Simulation summary

Q: What does HSE06 give for O interstitial defect near the interface between SiO2 and the underlying Si3N4 (on the a-Si3N4 side, 2.9 Å from interface 1, bonds to Si: 2 at charge +1, 2 at charge -2) (remark: one site in one model; a metastable level; includes a wider rearrangement of the stack; not converged with the cell's size; this method missed its lab check)?
A: The vertical level above valence band of amorphous Si3N4 (charge -1 to 0) is 1.61 eV, the relaxation energy after the vertical transition (charge -1 to 0) is 1.55 eV and the mass-weighted displacement ΔQ between the charge states (0/-1) is 3.0 amu^½ Å.

Q: What does HSE06 on r2SCAN geometries give for an O atom (bonded to 4 In; 3.21 Å from the defect) at interstitial H (charge -1; as H on metal; nearest metals In at 1.8 Å, In at 1.9 Å, In at 3.2 Å, In at 3.3 Å and In at 3.4 Å) in amorphous form of In2O3 (remark: such values missed their lab check; a learned potential made the glass; usually not the lowest form at this charge; includes a lasting rearrangement of the glass)?
A: The quadrupole coupling C_Q of ¹⁷O is -3.56 MHz.

Task: estimate the r2SCAN+rVV10 result for TaCl5 adsorbed on a full inhibitor layer of aniline (bound by aniline → C6H6N* + ½ H2; 2.6 per nm²), less one molecule per cell, on clean Mo(110) surface (cell footprint 1.54 nm²).
Answer: shortest distance from the molecule's Cl to the surface's Mo 2.46 Å, shortest distance from the molecule's Ta to the surface's Mo 2.73 Å, height of the precursor's Ta above the undisturbed layer's top heavy atom 0.1 Å and net Bader charge of the adsorbed molecule -1.52 e

Task: estimate the rev-vdW-DF2 + harmonic transition-state theory result for penetration of atomic oxygen into the silicon-terminated (112) surface of tetragonal-phase WSi2 (1.2 oxygen atoms nm⁻², surface to subsurface (depth ≤ 2.15 Å), most stable site in each region) (remark: not checked against measurements).
Answer: log10 of the rate constant in s⁻¹ (200 °C) -15.2, log10 of the rate constant in s⁻¹ (300 °C) -10.3 and log10 of the rate constant in s⁻¹ (400 °C) -6.8

Q: What does PBE0-D3(BJ) give for the gas-phase reaction Hf(NHMe)4 → HfH(NHMe)3 + HN=CH2 (remark: not checked against measurements; the saddle lies below the separated products)?
A: The activation enthalpy at 298 K (one step) is 176.4 kJ/mol and the activation entropy at 298 K and 1 bar (one step) is -26 J/(mol K).

Q: What does r2SCAN give for an In atom (bonded to 5 O; 3.53 Å from the defect) at an O vacancy (charge 0; the missing O was bonded to 2 In and 2 Zn; nearest metals In at 1.4 Å, Zn at 2.0 Å, Zn at 2.0 Å, Zn at 3.3 Å and Ga at 3.3 Å) in amorphous InGaZnO4 (cooled at 270 K/ps) (remark: not checked against measurements; a learned potential made the glass; the structure isn't a minimum in HSE06; includes a lasting rearrangement of the glass; with the core hole its sign may differ)?
A: The initial-state In 1s binding-energy shift (relative to its element's mean in the defect-free film) is 0.39 eV and the initial-state In 1s binding-energy shift (relative to the same atom without the defect) is 0.10 eV.

Task: estimate the r2SCAN+rVV10 result for a gain peak (mostly the C-H stretch of CH3 bonded to N; the higher in wavenumber of 2 such) in the infrared difference spectrum (after less before, reacting groups only, field normal to the surface, 20 cm-1 line width) of the step N-H* + Hf(NMe2)4 → N-Hf(NMe2)3* + HNMe2 on AlN(10-10) surface with each top-layer Al capped by one NH2 and each top-layer N by one H (cell covering 0.9 square nanometres) (remark: noisy force constants; the product may have lower forms).
Answer: harmonic wavenumber 3081 cm-1

Q: What does r2SCAN+rVV10 give for the band of the O-H stretch of hydrogen-bonded OH bonded to Si (the lower in wavenumber of 2 such; one mode per cell) at the reacting site before the step O-SiHCl2* + H2O → O-SiHCl(OH)* + HCl (earlier: SiHCl3 binds at O-H and loses Cl as HCl) on amorphous SiO2 with 4.1 OH/nm² (cell covering 1.5 square nanometres) (remark: such values missed their lab check in r2SCAN+rVV10; one small patch, and a learned potential made the glass)?
A: The harmonic wavenumber is 3419 cm-1 and the harmonic wavenumber with D in place of H is 2493 cm-1.

Task: estimate the LDA result for wurtzite AlN with Zn on 16.7% of the cation sites and Hf on 16.7% of the cation sites ((0001) film at +2% biaxial strain, one quasi-random Al32Zn8Hf8N48 cell) (remark: the same calculation in r2SCAN+rVV10 missed its lab check).
Answer: electromechanical coupling kt² 24.6 %

Q: What does harmonic transition-state theory on RPBE//rev-vdW-DF2 give for the surface step SiCl3OC(CH3)(CHC(CH3)(O))* → SiCl2OC(CH3)(CHC(CH3)(O))* + Cl* on the Ni/Si-terminated NiSi(111) surface (remark: the surface itself rearranges; the saddle is mainly another motion than the bond's breaking)?
A: The log10 of the backward rate constant in s⁻¹ (300 °C, per site at unit coverages) is -5.9.

Q: What does optB88-vdW//rev-vdW-DF2 give for the reaction Cu(P(CH3)3)(acac)(g) + 9/2 [AlH(CH3)2]2(g) → CuAl2(s) + AlH2(acac)(g) + 6 Al(CH3)3(g) + P(CH3)3(g) + 7/2 H2(g) (acac: acetylacetonate) (remark: this method missed its lab check, putting depositions too far uphill)?
A: The electronic reaction energy is 1.40 eV, the reaction free energy with each gas at 1 bar (200 °C) is -3.08 eV, the reaction free energy with each gas at 1 bar (300 °C) is -3.92 eV and the reaction free energy with each gas at 1 bar (400 °C) is -4.76 eV.

Task: estimate the rev-vdW-DF2//r2SCAN+rVV10 result for N2O adsorbate on a bare m-ZrO2(-111) slab (not dissociated, surface concentration 0.75E14 cm-2).
Answer: adsorption energy (negative if bound) -0.41 eV